Computed values

DFT (LDA) predicts that a (001) thin film of Pd₂Ni (thickness ≈ 12 Å, indexed as {110} in the underlying cubic cell) has a work function Φ of 4.94 eV. hybrid DFT (HSE06) gives the (110) surface of Pt4Cu (I4/m) (12.9 Å film) a work function Φ of 5.34 eV. hybrid DFT (HSE06) predicts that the (010) facet of LaYNiCu (Amm2) (film 11.3 angstroms in thickness) has a work function Φ of 3.09 eV. DFT-PBEsol gives a neutral selenium vacancy defect (6-fold site) in a sheet of Mg₂Al₂S₂Se₃ (36-atom host supercell) a work function Φ of 3.28 eV. DFT (r2SCAN) gives the (101) surface of W2B (I4/mcm) (5.4 Å film) a work function Φ of 4.24 eV. DFT (r2SCAN) predicts that the (001) facet of Sc₅SbTe₄ (I4/m) (film 8.7 angstroms in thickness) has a work function Φ of 3.24 eV. hybrid DFT (HSE06) gives a (010) thin film of Sr₄RhAg (with a thickness of about 14 Å, orientation given in the ordered crystal's own axes) a work function Φ of 2.63 eV. HISS gives the (110) facet of VNi₂Zn (P4/mmm) (film 7.2 angstroms in thickness) a work function Φ of 4.42 eV. HSE12s predicts that the (101̄0) facet of PtCu₂ (P3̄m1) (film 4.6 angstroms in thickness) (remark: doubtful) has a work function Φ of 5.01 eV. DFT (r2SCAN) predicts that the (001) surface of LaAu (Pnma) (5.9 Å film) has a work function Φ of 2.60 eV. r2SCAN+SOC predicts that the (100) facet of copper germanide (Cu₃Ge) (I4/mmm) (film 11.0 angstroms in thickness) has a work function Φ of 4.67 eV. As measured, Cu3Ge (ε1 (orthorhombic), Pmmn) has a work function of 4.47 eV (film, epitaxial on c-plane sapphire, twinned, average over surface, KPFM). DFT-PBEsol gives a two-dimensional crystal of TaSn₂S₄Se₂ a work function Φ of 5.38 eV.